First-principles data

Task: estimate the SevenNet-0 (machine-learned potential) result for Hf2ZrNbN4 (P2/m, #10).
Answer: heat of formation -1.58 eV per atom

Task: estimate the PBEsol result for Rb2Cu2Cl3Br3 (Cm, #8).
Answer: cell volume per atom 25.7 Å³/atom